First-principles data

reaction SiH* → H* + Si* on Si/Ti-terminated C54-TiSi2(131) (axes a < b < c) by r2SCAN+rVV10//rev-vdW-DF2 (remark: the same calculation in rev-vdW-DF2 missed its lab check) => activation barrier from the adsorbed reactant 0.22 eV
splitting of an adsorbed SiC species into atomic C and atomic Si, both adsorbed on Ru(10-15) by r2SCAN+rVV10//rev-vdW-DF2 (remark: the same calculation in rev-vdW-DF2 missed its lab check) => activation barrier from the adsorbed reactant 0.14 eV